Crystal, Symmetry, Case, Method, Remark, Result
LaNi4B, P6/mmm, r2SCAN structure, LAK + Boltzmann transport with a constant mean free path, the same calculation in r2SCAN missed its lab check; so anisotropic that a polycrystal's value can lie far from the mean, "295 K ordinary Hall coeff. (low field, B along a, − for electrons, + for holes) 2.03 ×10⁻¹⁰ m³/C; low-field ordinary RH (295 K, H ∥ c) 5.15 ×10⁻¹⁰ m³/C; orientationally averaged weak-field ordinary Hall coefficient at 295 K 3.07 ×10⁻¹⁰ m³/C"
gaseous SiH2(OSiH3), -, name: dihydrido(siloxo)silicon, r²SCAN-D4//ωB97X-D3(BJ), not checked against measurements, ionisation energy (vertical) 8.37 eV; ionization energy (adiabatic) 7.26 eV; vertical electron affinity 0.60 eV; adiabatic electron affinity 1.35 eV; anion VDE 2.11 eV
wurtzite aluminum nitride, -, "ruthenium substituting for aluminum, net spin 1 μB at charge 0 and 2 μB at charge -1", r2SCAN, the spin is unsure; such values missed their lab check, luminescence band width at 0 K for capture of an electron by the defect with charge 0 0.55 eV; FWHM at 0 K of the luminescence from hole capture by a centre of charge -1 0.53 eV
the reaction SiCl2OCH(CH2N(CH3)2)(CH3)* → SiClOCH(CH2N(CH3)2)(CH3)* + Cl* on Ni/Si-terminated NiSi(111), -, -, harmonic transition-state theory on optB88-vdW//rev-vdW-DF2, the same calculation in rev-vdW-DF2 missed its lab check on barriers, "lg(k_fwd/s⁻¹) at 200 °C 10.8; lg(k_fwd/s⁻¹) at 300 °C 11.1; lg(k_fwd/s⁻¹) at 400 °C 11.4; log₁₀(k_−1/s⁻¹), reverse step, per site with θ = 1 for each reacting adsorbate, T = 300 °C 6.0"
amorphous In2O3, -, "In atom (bonded to 5 O at 2.04 to 2.28 Å), defect-free, quenched sample 2", LAK on r²SCAN geometries, "such values missed their lab check, which had only other elements; a learned potential made the glass", ¹¹⁵In quadrupolar coupling constant C_Q -200 MHz
bond scission step SiHCl3* → SiCl3* + H* on the Co/Si-terminated (100) facet of CoSi at an initial coverage of 7.7 O* per nm², -, 1.17 nm² cell, rev-vdW-DF2, "this method missed its lab check on clean surfaces' barriers; the layer has a lower arrangement that the search missed; the surface itself rearranges; counts from the reactant's rearranged layer; the barrier may be too low, as DFT didn't follow the whole path", saddle-point energy with respect to the gaseous reactant -0.59 eV
NH2NH(ads) on Br-precovered Mo(110) with an Br areal density of 3.6 × 10^14 cm⁻², -, 1.12 nm² cell, r²SCAN+rVV10//rev-vdW-DF2, the same calculation in rev-vdW-DF2 missed its lab check on clean surfaces, "formation energy relative to NH3(g) and H2(g) -0.13 eV; E_ads − E_ads(clean surface), positive if weaker 0.22 eV"
wurtzite AlN with 4.17% Y on the cation sublattice, -, "stress-free, one quasi-random Al46Y2N48 cell, uniform polarization reversal through the layered hexagonal structure", LDA, the same calculation in r2SCAN+rVV10 missed its lab check; real films switch at far lower fields, "forward intrinsic coercive field (maximum-slope estimate from the switching path) 26.6 MV/cm; ideal coercive field from the steepest point of the switching energy profile, backward 26.6 MV/cm"
bare copper(111), -, "inhibitor layer of pyridine (bound by pyridine → C5H4N* + ½ H2), 1.48 nm² cell", RPBE//r²SCAN+rVV10, r2SCAN+rVV10 missed its lab check on layers' densities and losses; the full layer is unfavourable at 200 °C and 100 Pa, reaction energy per added molecule from 4 to 4.7 per nm² 2.33 eV; reaction energy per added molecule from 4.7 to 5.4 per nm² 3.58 eV
amorphous phase of In-Ga-Zn-O with 10:1:1 cation stoichiometry, -, "O atom (bonded to 3 In; 2.58 Å from the defect) at interstitial H (charge -1; as a hydroxyl; nearest metals In at 2.6 Å, In at 2.6 Å, In at 2.8 Å, In at 2.9 Å and In at 3.0 Å)", HSE06 on r²SCAN geometries, "such values missed their lab check; a learned potential made the glass; it may ionize in a larger cell; metals trap two of the electrons, and in HSE06 such forms are almost never as stable as charge +1; includes a lasting rearrangement of the glass; the sign means little, as η is near 1", oxygen-17 quadrupolar coupling C_Q -4.37 MHz
clean (0001) surface of ruthenium, -, "surface Ru atom (bonded to 9 Ru, and to C of the adsorbate; level with the adsorbate-free surface's top heavy atom; one of 2 alike) beside reacted W(CO)6 (split into C5O5W (on Ru) and CO (on Ru)), coverage 0.99 per nm²", RPBE ΔSCF on r²SCAN+rVV10 geometries, "its lab check passed, but had no case like this; other products may be lower", "Ru 3d5/2 BE (vs. EF, one-point calibration to experiment) 279.60 eV; Ru 3d5/2 relative binding energy (substrate line set to zero) -0.39 eV"
amorphous InGaZnO4, -, "In atom (bonded to 5 O; 3.74 Å from the defect) at an O vacancy holding one H (charge -1; as H on metal; the missing O was bonded to 1 In and 2 Zn; nearest metals Zn at 1.9 Å, In at 2.2 Å, Zn at 2.4 Å, Ga at 3.0 Å and Zn at 3.5 Å)", r2SCAN, "not checked against measurements; a learned potential made the glass; metals trap two of the electrons, and in HSE06 such forms are almost never as stable as charge +1; without the cell's charged background, about 0.2 eV higher per unit of positive charge; with the core hole its sign may differ", "In 1s binding energy shift in the initial-state approximation, relative to the In mean in the pristine film 0.32 eV; In 1s binding energy shift without final-state effects, relative to the same atom in the absence of the defect 0.25 eV"
(2×1) Si(001) with H termination everywhere else, -, "band of the umbrella of SiH3 bonded to Ge (one mode per cell) at the reacting site after the step SiH3CH3(g) → SiH3* + CH3* (at neighbouring atoms of two dimers in one row (bare Ge and bare Ge)), 2.4 nm² cell", PBEsol, the product may have lower forms, harmonic wavenumber 803 cm-1
Cu single atom + 2 V_S2 (adjacent columns) in free-standing 1H-MoS2 monolayer, -, -, rev-vdW-DF2 on r²SCAN+rVV10 geometries, not checked against measurements; leaving the opening costs more, penetration barrier through the sheet from the landing site 1.72 eV
gas-phase dissociative electron attachment e⁻ + Mg(vinyl)Cl → Mg(vinyl)⁻ + Cl, -, -, ωB97M-V//ωB97X-D3(BJ), not checked against measurements, minimum energy thermochemically required for the reaction at 0 K 3.95 eV
(101)-oriented α-cristobalite SiO2 with a single-silanol surface concentration of 4.9 × 10¹⁴ cm⁻², -, "C atom (in C3H7ClSi; bonded to 3 H and C) of the adsorbed product of the step O-Si(nPr)Cl2* + H → O-Si(nPr)Cl* + HCl (earlier: Si(nPr)Cl3 binds at O-H and loses Cl as HCl), coverage 0.61 per nm²", r²SCAN+rVV10, the product may have lower forms, interatomic distance between bonded C and H atoms 1.09 angstrom; C–C bond length 1.52 angstrom; z − z(top heavy atom of the adsorbate-free surface) 1.9 angstrom